First-principles data

Br trapped at a vacancy of Au in gold dialuminide (AuAl$_{2}$) (Fm$\bar{3}$m) was studied in RPBE on rescaled r2SCAN geometries (remark: not checked against measurements; the lowest interstitial has a host atom off its site, which may take a high barrier to reach; in the undisturbed crystal it would dissolve less, bind to vacancies much more strongly and perhaps move faster), where its log10 of the vacancy concentration per host atom required to trap 50% of the Br at 100 °C equals -35.8, its log10 of the vacancy concentration per host atom required to trap 50% of the Br at 400 °C equals -20.0 and its log10 of the vacancy concentration per host atom required to trap 50% of the Br at 800 °C equals -12.6.